{"compound": "GaNbO₄", "space_group": "Pnc2", "method": "LDA", "calculated direct gap Eg,dir [eV]": 3.182}
{"compound": "stannite BeCu₂SnS₄", "method": "MGGAC", "calculated direct gap Eg,dir [eV]": 0.617}
{"compound": "ZnAu₂GeS₂Se₂", "space_group": "C2", "method": "PBEsol+SOC", "calculated direct gap Eg,dir [eV]": 0.456}
{"compound": "ordered Ga₀.₅Al₀.₅Sb₀.₇₅As₀.₂₅", "space_group": "Pmm2", "method": "LDA (VWN)", "remark": "doubtful: the gap is so narrow that the bands may be crossed or inverted", "calculated direct gap Eg,dir [eV]": 0.252}
{"compound": "GaAsS₄", "space_group": "I4̄", "method": "DD-RSH-CAM", "calculated direct gap Eg,dir [eV]": 3.850}
{"compound": "ZnMoN2", "space_group": "P63/mmc", "system": "-0.75% biaxial strain in the (10-10) plane", "method": "PBEsol", "calculated direct gap Eg,dir [eV]": 1.585}
{"compound": "InGaCdO₄", "space_group": "R3m", "system": "constrained to the InGaZnO₄ lattice", "method": "DD-RSH-CAM", "calculated direct gap Eg,dir [eV]": 3.771}
{"compound": "RbHgP", "space_group": "P4/nmm", "method": "Hartree-Fock", "calculated direct gap Eg,dir [eV]": 4.788}
{"compound": "Au₂AlBSe₄", "space_group": "I4̄", "method": "r2SCAN", "calculated direct gap Eg,dir [eV]": 0.701}
{"compound": "ordered Sn₀.₅Ge₀.₅O", "space_group": "P4/nmm", "system": "+2% strain applied along the [100] axis", "method": "rVV10", "calculated direct gap Eg,dir [eV]": 1.978}
{"compound": "CaMg₂P₂", "space_group": "P3̄m1", "system": "-2.4% strain applied along the [0001] axis", "method": "B3PW91", "calculated direct gap Eg,dir [eV]": 3.563, "E(ε) − E(0) [meV atom⁻¹]": 3.847, "uniaxial stress (tension positive) [GPa]": -2.281}
{"compound": "Cs2TeO4", "space_group": "I4/mmm", "system": "on the lattice of Rb2TeO4", "method": "PBEsol0", "calculated direct gap Eg,dir [eV]": 4.373}